Simulation summary

## Ga₁₂Rh₆Sr [R-3m, #166]
r2SCAN meta-GGA results
bare conduction-electron plasma energy E_p: 3.35 eV
lowest of the three principal unscreened plasma energies: 3.10 eV
lowest volume plasmon energy E_p: 15.20 eV
LSPR quality factor −ε′/ε″ (λ = 633 nm): 0.02
total solar absorptance of an opaque surface: 44 %
luminous transmittance of a 10 nm thick film: 26 %

## AgAlScY [F-43m, #216]
r2SCAN meta-GGA results
bare conduction-electron plasma energy E_p: 3.18 eV
lowest volume plasmon energy E_p: 12.16 eV
LSPR quality factor −ε′/ε″ (λ = 633 nm): 0.10
total solar absorptance of an opaque surface: 48 %
luminous transmittance of a 10 nm thick film: 35 %
mean imaginary dielectric constant ε₂ due to interband transitions at wavelengths of 800 to 2500 nm: 27

## Ag₅CaZn₇ [Imm2, #44]
r2SCAN meta-GGA results
bare conduction-electron plasma energy E_p: 5.48 eV
lowest of the three principal unscreened plasma energies: 5.28 eV
lowest volume plasmon energy E_p: 9.51 eV
LSPR quality factor −ε′/ε″ (λ = 633 nm): 2.5
total solar absorptance of an opaque surface: 16 %
luminous transmittance of a 10 nm thick film: 34 %

## Sr3Ga3Si2 [Cmcm]
r2SCAN meta-GGA results
bare conduction-electron plasma energy E_p: 2.59 eV
lowest of the three principal unscreened plasma energies: 1.32 eV
lowest volume plasmon energy E_p: 12.40 eV
total solar absorptance of an opaque surface: 54 %
luminous transmittance of a 10 nm thick film: 30 %
energy width ΔE of the hyperbolic window: 0.38 eV